Simulation summary

WRu₃CoSi₅ (space group P4mm, #99), manganese dopant on a ruthenium site (next to 1 Co, 4 Ru, 8 Si and 1 W), 1-in-12 replacement
functional: HISS
density of states within about 0.4 eV of the Fermi energy: 0.325 states/eV per atom

ZrTiNb₂N₄ (space group P3m1, #156), oxygen dopant on a nitrogen site (next to 3 Nb and 3 Ti), 1-in-16 replacement
functional: r²SCAN
density of states within about 0.4 eV of the Fermi energy: 0.284 states/eV per atom